MgZn3O4 (P-43m), -3% [001] uniaxial strain / MACE-MPA-0 (machine-learned potential) / strain energy per atom: 1.984 meV atom⁻¹ / uniaxial tensile stress (negative in compression): -1.579 GPa